Computed values

DD-r2SCAN predicts that a complex of a substitutional germanium impurity at the gallium site and a gallium vacancy in GaN (total spin moment of 1 μB in the -1 charge state and 0 μB in the -2 charge state) (remark: such barriers missed their lab check, and real ones can be far lower) has a classical capture barrier from the configuration-coordinate curves (electron capture at charge -1) of 0.23 eV, a Marcus capture barrier (electron capture at charge -1) of 0.29 eV and a Marcus capture barrier (hole capture at charge -2) of 0.90 eV. r²SCAN predicts that TaAl3 (I4/mmm) (D022 structure, in compression along [001], other stresses relaxed) has a transverse strain (along [100], at 0.8% compressive strain) of 0.1 %, a transverse strain (along [100], at 2% compressive strain) of 0.3 %, a transverse strain (along [100], at 4% compressive strain) of 0.7 %, a transverse strain (along [100], at 6% compressive strain) of 1.2 %, a transverse strain (along [100], at 8% compressive strain) of 1.8 % and a transverse strain (along [100], at 10% compressive strain) of 2.5 %.